Calculated properties

SrHfO3 in Cmcm, Ru substituting for Sr (4-fold site), 1 in 8 by HSE06 (remark: doubtful) -> calculated maximum gap around the Fermi energy 2.800 eV; vs experimental value: undoped SrHfO3 (cubic perovskite, Pm-3m): band gap = 6.1 eV
Ag2FeLa5 (010) in Pbam, no. 55, 6.1-Å-thick slab by AM05 -> work function Φ 2.46 eV
LaCoPdSb2 in P4/nmm by PBEsol -> DOS within ~0.2 eV of EF 0.492 states/eV per atom, isotropic shear modulus μ (Hill approximation) 44.40 GPa, Young's modulus E in the Hill approximation 118.2 GPa, second-order elastic constant C11 181.1 GPa, second-order elastic constant C12 70.44 GPa, second-order elastic constant C13 91.43 GPa
Al8RhIr2, (001) film, ≈11-Å-thick layer, indices in the ordered crystal's lattice basis by HSE06 -> work function Φ 4.70 eV
W3Zr3N4 in C2, no. 5, neutral Zr-on-W antisite (site 2 of 2), vs. pure elements, 30 atoms/cell by PET-OMAD-S (machine-learned potential) -> defect formation energy -2.58 eV
In3Rh2La3 in P-1, no. 2, neutral In monovacancy (3-fold site), 32-atom supercell by r2SCAN -> mean radial displacement of the defect's first coordination shell (positive outward) -0.140 Å, largest displacement magnitude among host-lattice atoms 0.211 Å
BiMgBaH in P3m1, no. 156 by r2SCAN -> average volume per atom 26.9 Å³/atom
VTlCs2F6, (110) film, approx. thickness 13 Å, Br instead of the outermost F by r2SCAN -> largest on-site spin moment 1.639 μ_B
ordered Cd0.25Zn0.75S0.75Te0.25 (010) in Cm, no. 8, 9.9-Å-thick slab by r2SCAN -> valence band maximum below the vacuum level 5.71 eV
In3Sc2YTe6 in C2/m, no. 12, I on the Te site (site 1 of 2), 1 out of 18 by r²SCAN+rVV10+SOC (remark: doubtful: it includes the strain energy of another functional's geometry) -> substitutional energy 0.35 eV
Zn3STe2 in P63mc, Se substituting for S, 1 in 8 by HSE06 -> calculated maximum gap around the Fermi energy 1.357 eV, calculated electronic gap between occupied and empty levels 1.357 eV
AlNiCoRh in I-4m2, no. 119 by mBEEF -> DOS within ~0.4 eV of EF 0.695 states/eV per atom, spin polarization ratio near the Fermi energy -48.14 %, largest on-site spin moment 1.831 μ_B
Y3Cu2Ga7 in R-3m, neutral Ga vacancy (6-fold site), 48-atom cell by HSE06 -> DOS within ~0.4 eV of EF 0.318 states/eV per atom
SnIn3Pd12 in P4/mmm, no. 123, neutral In monovacancy (site 1 of 2), vs. pure elements, 32 atoms/cell by optB88-vdW (remark: doubtful: it includes the strain energy of another functional's geometry) -> defect formation energy 2.85 eV
LaCr6S8 in R-3, Cl substituting for S (3-fold site), 1 in 16 by PET-MAD-S 1.6 (machine-learned potential) -> substitutional energy -0.04 eV
Sc3SiSe, (100) film, ≈15-Å-thick layer, indices in the ordered crystal's lattice basis by MS0 -> calculated band gap Eg 0.00 eV
MnCu2SiSe4 in I-42m, no. 121, Sb on the Si site, 1 out of 4 by SOGGA -> total magnetic moment per cell 19.02 μ_B, largest on-site spin moment 4.179 μ_B
SnInNi2 in Pmm2, no. 25, neutral Sn monovacancy (site 1 of 3), 24-atom supercell by PBEsol -> DOS within ~0.4 eV of EF 0.547 states/eV per atom
Ti6C5O in C2/m, (010) surface, 13.6 Å film by MACE-MPA-0 (machine-learned potential) -> specific surface energy 3.94 J/m^2
molybdenum trichloride oxide in C2, no. 5, N on the O site, 1 out of 6 by r²SCAN+rVV10 (remark: doubtful: the result may have an error that comes from the set-up or the analysis) -> largest on-site spin moment 0.473 μ_B
ordered Zr3In0.5Al0.5 in Pm-3, no. 200, Ga on the Al site, 1 out of 4 by LDA (remark: doubtful: it includes the strain energy of another functional's geometry) -> substitutional energy -0.27 eV
VCo6Ge in P4/mmm, Si substituting for Ge, 1 in 4 by PBEsol -> substitutional energy -0.82 eV
Ni4Cr in I4/m, no. 87 by LDA -> average volume per atom 10.1 Å³/atom
Zn2V3N in P4_132, no. 213, neutral Zn monovacancy, vs. pure elements, 24 atoms/cell by r2SCAN -> defect formation energy 2.25 eV